Task: estimate the r²SCAN result for Nb2N3 [P-3m1, #164].
Answer: near-Fermi-level density of states (DOS, window half-width ≈ 0.2 eV) 0.367 states/eV per atom

Q: What does optB86b-vdW give for VTaC2 [R-3m, #166] ((0001) in-plane biaxial strain of +0.5%)?
A: The near-Fermi-level density of states (DOS, window half-width ≈ 0.2 eV) is 0.432 states/eV per atom and the average electron speed at the Fermi level is 4.701 10⁵ m/s.

Task: estimate the DFT-LDA result for Ta2NbC3 [I4/mmm, #139] (sheared by +4.5% between the [100] and [001] axes).
Answer: near-Fermi-level density of states (DOS, window half-width ≈ 0.2 eV) 0.290 states/eV per atom

Task: estimate the RPBE result for titanium monoaluminide (TiAl) [P-6m2, #187] (at 8 gigapascals).
Answer: near-Fermi-level density of states (DOS, window half-width ≈ 0.2 eV) 1.219 states/eV per atom and average electron speed at the Fermi level 2.991 10⁵ m/s